Simulation summary

Si in Fd3̄m, interstitial Ru at the perfect 60° dislocation, Burgers vector 1/2⟨110⟩, line along ⟨110⟩, glide plane (111), core structure: glide set, with a 5/7 ring and its core atoms paired along the line, one defect per 15.4 Å of line
functional: HSE06 on r2SCAN geometries
remark: the same calculation in r2SCAN missed its lab check
defect–dislocation interaction energy at defect charge q = 0, with attraction counted as positive: 0.98 eV

Au in Fm3̄m, substitutional In on the Au site at the 1/2⟨110⟩ 60° dislocation, Burgers vector 1/2⟨110⟩, line along ⟨110⟩, glide plane (111), one defect per 8.7 Å of line
functional: RPBE on PBEsol geometries
remark: the same calculation in r2SCAN missed its lab check in other metals
E_b to the dislocation, positive if attractive: 0.11 eV

GaAs in F-43m, Au on Ga's site at the Ga core of the 30° Shockley partial, Burgers vector 1/6⟨112⟩, line along ⟨110⟩, glide plane (111), core structure: glide set, with its core atoms paired along the line, one defect per 16.0 Å of line
functional: HSE06 on r2SCAN geometries
remark: the same calculation in r2SCAN missed its lab check in Si
defect–dislocation interaction energy at E_F = E_g/2 above the VBM, attraction counted as positive, charge 0 at the core and -1 in bulk: 1.17 eV
defect–dislocation interaction energy at defect charge q = +1, with attraction counted as positive: 1.96 eV
defect–dislocation interaction energy at defect charge q = 0, with attraction counted as positive: 1.50 eV

InP in F4̄3m, interstitial hydrogen at the 30° Shockley partial with an phosphorus core, Burgers vector 1/6⟨112⟩, line along ⟨110⟩, glide plane (111), core structure: glide set, with its core atoms paired along the line, one defect per 16.7 Å of line
functional: DFT-r2SCAN
remark: this method missed its lab check in Si; includes the potential of a charged line, which depends on the cell
defect–dislocation interaction energy at E_F = E_g/2 above the VBM, attraction counted as positive, charge -1 at the core and +1 in bulk: 0.91 eV
defect–dislocation interaction energy at defect charge q = +1, with attraction counted as positive: 0.27 eV
defect–dislocation interaction energy at defect charge q = -1, with attraction counted as positive: 1.95 eV

ZnO in P63mc, interstitial Cu at the threading mixed (a+c) dislocation, Burgers vector 1/3⟨11-23⟩, line along [0001], glide plane (1-100), lowest core structure found, one defect per 10.4 Å of line
functional: DFT-r2SCAN
remark: this method missed its lab check in Si; may not be converged with the cell's size
E_b to the dislocation (E_b > 0 attractive), E_F − E_VBM = 0.11 eV: 1.69 eV
E_b to the dislocation (E_b > 0 attractive), E_F − E_VBM = 1.19 eV: 1.69 eV

ZnS in F4̄3m, Cu_Zn substitutional defect at a 30° Shockley partial with Zn core, Burgers vector 1/6⟨112⟩, line along ⟨110⟩, glide plane (111), core structure: glide set, unreconstructed, one defect per 15.2 Å of line
functional: dielectric-dependent r2SCAN hybrid on r2SCAN geometries
remark: the same calculation in r2SCAN missed its lab check in Si; includes the potential of a charged line, which depends on the cell
defect–dislocation interaction energy at defect charge q = -1, with attraction counted as positive: 1.15 eV

SiC in F4̄3m, Al substituting for Si at the C core of a 90° Shockley partial, Burgers vector 1/6⟨112⟩, line along ⟨110⟩, glide plane (111), core structure: glide set, with the double-period reconstruction, one defect per 12.3 Å of line
functional: HSE06 on r2SCAN geometries
remark: the same calculation in r2SCAN missed its lab check in Si
defect–dislocation interaction energy at defect charge q = -1, with attraction counted as positive: 0.51 eV

GaN in P6₃mc, Li replacing Ga at an edge-type threading dislocation with an a-type Burgers vector, Burgers vector 1/3⟨11-20⟩, line along [0001], glide plane (1-100), core structure: 8 ring, one defect per 10.4 Å of line
functional: DFT-r2SCAN
remark: this method missed its lab check in Si; the clean core has a lower form, which was corrected for
defect–dislocation interaction energy at defect charge q = -2, with attraction counted as positive: 1.49 eV
defect–dislocation interaction energy at defect charge q = 0, with attraction counted as positive: 2.47 eV
defect–dislocation interaction energy at defect charge q = -1, with attraction counted as positive: 1.90 eV

BAs in F-43m, In on B's site at the As core of the 90° Shockley partial, Burgers vector 1/6⟨112⟩, line along ⟨110⟩, glide plane (111), core structure: glide set, with the double-period reconstruction, one defect per 13.5 Å of line
functional: HSE06 on r2SCAN geometries
remark: the same calculation in r2SCAN missed its lab check in Si; the core shifts or is rebuilt, so it depends on the defects' spacing
defect–dislocation interaction energy at defect charge q = 0, with attraction counted as positive: 1.93 eV

Nb in Im3̄m, Nb-site Ti impurity at the edge dislocation (b = 1/2⟨111⟩), Burgers vector 1/2⟨111⟩, line along ⟨112⟩, glide plane (110), one defect per 8.0 Å of line
functional: r2SCAN on PBEsol geometries
remark: this method missed its lab check in other metals
E_b to the dislocation, positive if attractive: 0.27 eV

Ge in Fd-3m, C on Ge's site at the perfect screw dislocation, Burgers vector 1/2⟨110⟩, line along ⟨110⟩, core structure: glide set, reconstructed with a double period, one defect per 16.1 Å of line
functional: DFT-r2SCAN
remark: this method missed its lab check in Si
E_b to the dislocation (E_b > 0 attractive), E_F − E_VBM = 0.05 eV: 0.28 eV
E_b to the dislocation (E_b > 0 attractive), E_F − E_VBM = 0.15 eV: 0.28 eV

Mo in Im3̄m, Mo-site Bi impurity at the mixed dislocation (b = 1/2⟨111⟩, character angle 71°), Burgers vector 1/2⟨111⟩, line along ⟨111⟩, glide plane (110), one defect per 8.1 Å of line
functional: DFT-PBEsol
remark: the same calculation in r2SCAN missed its lab check in other metals
E_b to the dislocation, positive if attractive: 1.50 eV

ZnSe in F-43m, As on Se's site at the Se core of the 30° Shockley partial, Burgers vector 1/6⟨112⟩, line along ⟨110⟩, glide plane (111), lowest core structure found, one defect per 16.0 Å of line
functional: HSE06 on r2SCAN geometries
remark: the same calculation in r2SCAN missed its lab check in Si; includes the potential of a charged line, which depends on the cell
E_b to the dislocation (E_b > 0 attractive), E_F − E_VBM = 1.03 eV: 1.54 eV
E_b to the dislocation (E_b > 0 attractive), E_F − E_VBM = 2.31 eV: -0.24 eV

CdTe in F4̄3m, interstitial Na at the Cd core of the Frank partial of interstitial type, Burgers vector 1/3⟨111⟩, line along ⟨110⟩, fault plane (111), lowest core structure found, one defect per 18.5 Å of line
functional: HSE06 on r2SCAN geometries
remark: the same calculation in r2SCAN missed its lab check in Si; the core shifts or is rebuilt, so it depends on the defects' spacing; includes the potential of a charged line, which depends on the cell
defect–dislocation interaction energy at defect charge q = +1, with attraction counted as positive: 0.50 eV

AlSb in F4̄3m, V_Sb at the Al core of the 30° Shockley partial dislocation, Burgers vector 1/6⟨112⟩, line along ⟨110⟩, glide plane (111), core structure: glide set, with its core atoms paired along the line, one defect per 17.5 Å of line
functional: DFT-r2SCAN
remark: this method missed its lab check in Si; includes the potential of a charged line, which depends on the cell
E_b to the dislocation (E_b > 0 attractive), E_F − E_VBM = 0.14 eV: 1.11 eV
E_b to the dislocation (E_b > 0 attractive), E_F − E_VBM = 1 eV: 0.96 eV

AlN in P6₃mc, H substituting for N at a c-type threading screw dislocation (TSD), Burgers vector [0001], line along [0001], lowest core structure found, one defect per 10.0 Å of line
functional: DFT-r2SCAN
remark: this method missed its lab check in Si
E_b to the dislocation (E_b > 0 attractive), E_F − E_VBM = 1.18 eV: 3.65 eV
E_b to the dislocation (E_b > 0 attractive), E_F − E_VBM = 3.33 eV: 5.31 eV

W in Im3̄m, W-site Hf impurity at the mixed dislocation (b = 1/2⟨111⟩, character angle 71°), Burgers vector 1/2⟨111⟩, line along ⟨111⟩, glide plane (110), one defect per 8.2 Å of line
functional: DFT-PBEsol
remark: the same calculation in r2SCAN missed its lab check
E_b to the dislocation, positive if attractive: 0.70 eV

C in Fd3̄m, C-site Si impurity at the 90-degree Shockley partial dislocation, Burgers vector 1/6⟨112⟩, line along ⟨110⟩, glide plane (111), core structure: glide set, with the double-period reconstruction, one defect per 10.1 Å of line
functional: HSE06 on r2SCAN geometries
remark: the same calculation in r2SCAN missed its lab check in Si
E_b to the dislocation (E_b > 0 attractive), E_F − E_VBM = 0.01 eV: 2.66 eV
E_b to the dislocation (E_b > 0 attractive), E_F − E_VBM = 4.81 eV: 3.79 eV

AlAs in F4̄3m, Mn substituting for Al at the As core of a 30° Shockley partial, Burgers vector 1/6⟨112⟩, line along ⟨110⟩, glide plane (111), core structure: glide set, with its core atoms paired along the line, one defect per 16.1 Å of line
functional: DFT-r2SCAN
remark: this method missed its lab check in Si; includes the potential of a charged line, which depends on the cell
defect–dislocation interaction energy at defect charge q = -1, with attraction counted as positive: 0.54 eV

Ta in Im3̄m, mixed 1/2⟨111⟩ dislocation (character angle 71°) with an N interstitial, Burgers vector 1/2⟨111⟩, line along ⟨111⟩, glide plane (110), one defect per 8.5 Å of line
functional: r2SCAN on PBEsol geometries
remark: this method missed its lab check
E_b to the dislocation, positive if attractive: 0.28 eV

GaSb in F4̄3m, interstitial beryllium at the 30° Shockley partial with an gallium core, Burgers vector 1/6⟨112⟩, line along ⟨110⟩, glide plane (111), core structure: glide set, with its core atoms paired along the line, one defect per 17.3 Å of line
functional: DFT-r2SCAN
remark: this method missed its lab check in Si
E_b to the dislocation (E_b > 0 attractive), E_F − E_VBM = 0.09 eV: 0.75 eV
E_b to the dislocation (E_b > 0 attractive), E_F − E_VBM = 0.36 eV: 0.75 eV